Simulation summary

SScZr(100) surface (space group P4/nmm, #129) (3.6 Å film) was studied in AM05, where its WF equals 2.82 eV. CSi₄(112̄0) surface (space group R3̄m, #166) (5.2 Å film) was studied in vdW-DF3-opt2, where its WF equals 4.93 eV. The (0001) surface of TaNi3 (space group R-3m) (19.2 Å film) was studied in PBEsol, where its WF equals 5.08 eV. The (110) surface of Ga2GeBi (space group I-42d) (4.2 Å film) was studied in r²SCAN+SOC, where its WF equals 4.27 eV.